Computed values

compound	symmetry	case	theory	remark	result
NbSi₂ (niobium disilicide)	P6₂22	P bound to the Nb vacancy, P coordinated by 4 Nb and 9 Si, host Si displaced from the lattice sites	DFT (r2SCAN)	not checked against measurements	vacancy trapping energy of interstitial phosphorus neglecting zero-point energy (positive when trapping is favorable) 2.30 eV; interstitial P–vacancy binding energy including zero-point energy (positive = attractive) 2.32 eV
Co (cobalt metal)	P6₃/mmc	P–vacancy complex, FM order, CN(P–Co) = 12	r2SCAN on rescaled RPBE geometries	not checked against measurements; this functional tends to overestimate metals' moments	vacancy trapping energy of interstitial phosphorus neglecting zero-point energy (positive when trapping is favorable) 4.55 eV; Eb(P–vacancy) for interstitial P (positive = attractive, incl. RPBE ZPE) 4.59 eV
Ni₂Si (dinickel silicide)	Pnma	P bound to the Ni vacancy, lowest in energy of the symmetry-distinct Ni sites, P–Ni coordination number 8, one Si atom shifted from Si site to Ni site	DFT (r2SCAN)	not checked against measurements; the lowest interstitial has a host atom off its site, which may take a high barrier to reach; in the undisturbed crystal it would dissolve less, bind to vacancies more strongly and perhaps move faster; includes the vacancy's move to another kind of site	vacancy trapping energy of interstitial phosphorus neglecting zero-point energy (positive when trapping is favorable) 2.44 eV; interstitial P–vacancy binding energy including zero-point energy (positive = attractive) 2.45 eV